Computed values

Task: estimate the r2SCAN result for a neutral Sc interstitial in ScNbPt2Sn2 in Pmn21 (24-atom cell).
Answer: largest displacement magnitude among host-lattice atoms 2.606 angstrom

Q: What does r2SCAN give for neutral interstitial At in Tl3OAt in P63/mmc, No. 194 (supercell size: 30 atoms)?
A: The largest displacement magnitude among host-lattice atoms is 0.742 angstrom.

Q: What does r2SCAN give for neutral interstitial H in Sc2TiZnN in P4/mmm, No. 123 (supercell size: 30 atoms)?
A: The largest displacement magnitude among host-lattice atoms is 0.067 angstrom.

Task: estimate the HSE06 result for neutral antisite P on the As sublattice in Sr3Ca3As4P2 in P-62m, No. 189 (supercell size: 36 atoms).
Answer: largest displacement magnitude among host-lattice atoms 0.050 angstrom

Task: estimate the r2SCAN result for neutral interstitial H in GaAl5Sb6 in R3, No. 146 (supercell size: 48 atoms).
Answer: largest displacement magnitude among host-lattice atoms 0.890 angstrom

Task: estimate the PBEsol result for neutral interstitial H in BaUSi2O8 in Cmcm, No. 63 (supercell size: 24 atoms).
Answer: largest displacement magnitude among host-lattice atoms 0.105 angstrom

Q: What does r2SCAN give for neutral interstitial H in L21 ZrAu2In (supercell size: 32 atoms)?
A: The largest displacement magnitude among host-lattice atoms is 0.197 angstrom.

Task: estimate the PBEsol result for neutral interstitial Ar in La2Ir4CoAs3 in P-4m2, No. 115 (supercell size: 30 atoms).
Answer: largest displacement magnitude among host-lattice atoms 1.168 angstrom